Simulation summary

Crystal	Symmetry	System	Theory	Net spin moment of the cell [μB]	Largest spin moment on one atom [μB]
In2Li2SiS6	Cc, no. 9	V(In)[0] (site 2 of 2), 44-atom simulation cell	GGA-PBEsol	1	0.331
Hf2GaRbO6	P4/mmm, no. 123	Ga(Hf)[0], 30-atom simulation cell	TPSS	1	0.271